* rhombohedral LaAlO3 in R-3c, P substituting for La, under the most favourable growth conditions for the dopant, Δμ_P = -0.06 eV and Δμ_La = -3.85 eV relative to the elemental phases: r2SCAN with HSE06 band edges (remark: not checked against measurements) formation energy in the +2 charge state with the Fermi level at the valence band maximum -0.42 eV, formation energy in the 0 charge state with the Fermi level at the valence band maximum 4.05 eV, energy of defect formation with the Fermi level at the gap centre 4.05 eV